First-principles data

Q: What does DFT-HSE06 give for polar orthorhombic (Pca21) ZrO₂ with Eu on 12.5% of the cation sites and compensating vacancies on 3.12% of the O sites (relaxed lattice parameters and positions (zero stress), one Zr₂₈Eu₄O₆₂ SQS, no configurational averaging) (remark: not checked against measurements; a more distorted form of the stress-free polar phase is lower)?
A: The B_VRH is 198 GPa and the VRH shear modulus is 88 GPa.

Task: estimate the r2SCAN+rVV10 result for Pca2_1 HfO₂:Sr with 3.12% Sr on the cation sublattice and 1.56% compensating plus 3.12% uncompensated V_O on the O sublattice (relaxed lattice parameters and positions (zero stress), one Hf₃₁SrO₆₁ SQS, no configurational averaging) (remark: not checked against measurements).
Answer: B_VRH 209 GPa and VRH shear modulus 108 GPa

Task: estimate the r2SCAN+rVV10 result for polar o-HfO₂ co-doped with cation-site La (6.25%) and anion-site H (3.12%) (relaxed lattice parameters and positions (zero stress), one Hf₃₀La₂O₆₂H₂ SQS, no configurational averaging) (remark: not checked against measurements).
Answer: B_VRH 212 GPa and VRH shear modulus 111 GPa

Task: estimate the r2SCAN+rVV10 result for polar orthorhombic (Pca21) HfO2 with Sr on 6.25% of the cation sites and Nb on 12.5% of the cation sites (stress-free, one quasi-random Hf26Nb4Sr2O64 cell) (remark: not checked against measurements).
Answer: B_VRH 203 GPa and VRH shear modulus 103 GPa

Task: estimate the r2SCAN+rVV10 result for polar orthorhombic (Pca21) Hf₀.₅Zr₀.₅O₂ with Na on 6.25% of the cation sites and compensating vacancies on 4.69% of the O sites (relaxed lattice parameters and positions (zero stress), one Hf₁₅Zr₁₅Na₂O₆₁ SQS, no configurational averaging) (remark: not checked against measurements).
Answer: B_VRH 195 GPa and VRH shear modulus 84 GPa

Task: estimate the DFT-PBEsol result for polar o-ZrO₂ co-doped with cation-site V (3.12%) and anion-site N (1.56%) (relaxed lattice parameters and positions (zero stress), one Zr₃₁VO₆₃N SQS, no configurational averaging) (remark: not checked against measurements).
Answer: B_VRH 194 GPa and VRH shear modulus 98 GPa

Task: estimate the DFT-PBEsol result for polar o-Hf₀.₅Zr₀.₅O₂ co-doped with cation-site Al (6.25%) and anion-site Cl (3.12%) (relaxed lattice parameters and positions (zero stress), one Hf₁₅Zr₁₅Al₂O₆₂Cl₂ SQS, no configurational averaging) (remark: not checked against measurements; uncertain, as one strain is very soft).
Answer: B_VRH 178 GPa and VRH shear modulus 93 GPa

Task: estimate the DFT-r2SCAN result for polar orthorhombic (Pca21) HfO2 with La on 3.12% of the cation sites, Y on 3.12% of the cation sites and compensating vacancies on 1.56% of the O sites (stress-free, one quasi-random Hf30LaYO63 cell) (remark: not checked against measurements).
Answer: B_VRH 207 GPa and VRH shear modulus 108 GPa

Q: What does DFT-PBEsol give for polar orthorhombic (Pca21) Hf0.75Zr0.25O2 with Sc on 12.5% of the cation sites and compensating vacancies on 3.12% of the O sites (stress-free, one quasi-random Hf21Zr7Sc4O62 cell) (remark: not checked against measurements)?
A: The B_VRH is 207 GPa and the VRH shear modulus is 87 GPa.

Task: estimate the DFT-PBEsol result for polar orthorhombic (Pca21) ZrO2 with La on 9.38% of the cation sites and V on 9.38% of the cation sites (stress-free, one quasi-random Zr26La3V3O64 cell) (remark: not checked against measurements; the polar phase is strongly distorted; uncertain, as one strain is very soft).
Answer: B_VRH 137 GPa and VRH shear modulus 60 GPa

Task: estimate the DFT-r2SCAN result for polar o-ZrO₂ co-doped with cation-site Y (6.25%) and anion-site Cl (3.12%) (relaxed lattice parameters and positions (zero stress), one Zr₃₀Y₂O₆₂Cl₂ SQS, no configurational averaging) (remark: not checked against measurements).
Answer: B_VRH 183 GPa and VRH shear modulus 97 GPa

Task: estimate the DFT (LDA) result for polar orthorhombic (Pca21) Hf0.25Zr0.75O2 with Si on 6.25% of the cation sites (stress-free, one quasi-random Zr23Hf7Si2O64 cell) (remark: not checked against measurements; a more distorted form of the stress-free polar phase is lower; uncertain, as one strain is very soft).
Answer: B_VRH 209 GPa and VRH shear modulus 89 GPa

Q: What does DFT-r2SCAN give for polar orthorhombic (Pca21) HfO₂ with Tb on 6.25% of the cation sites and compensating vacancies on 1.56% of the O sites (relaxed lattice parameters and positions (zero stress), one Hf₃₀Tb₂O₆₃ SQS, no configurational averaging) (remark: not checked against measurements)?
A: The B_VRH is 211 GPa and the VRH shear modulus is 107 GPa.

Q: What does DFT-r2SCAN give for polar orthorhombic Hf₀.₇₅Zr₀.₂₅O₂ (space group 29) with a cation-site Ge fraction of 3.12% (relaxed lattice parameters and positions (zero stress), one Hf₂₃Zr₈GeO₆₄ SQS, no configurational averaging) (remark: not checked against measurements)?
A: The B_VRH is 203 GPa and the VRH shear modulus is 107 GPa.

Q: What does DFT-HSE06 give for cation-codoped polar orthorhombic Hf₀.₅Zr₀.₅O₂ containing Ba (6.25% of cation sites) and Nb (12.5% of cation sites) (relaxed lattice parameters and positions (zero stress), one Hf₁₃Zr₁₃Nb₄Ba₂O₆₄ SQS, no configurational averaging) (remark: not checked against measurements)?
A: The B_VRH is 138 GPa and the VRH shear modulus is 87 GPa.

Task: estimate the DFT (LDA) result for cation-codoped polar orthorhombic HfO₂ containing Sc (3.12% of cation sites) and V (3.12% of cation sites) (relaxed lattice parameters and positions (zero stress), one Hf₃₀ScVO₆₄ SQS, no configurational averaging) (remark: not checked against measurements).
Answer: B_VRH 181 GPa and VRH shear modulus 107 GPa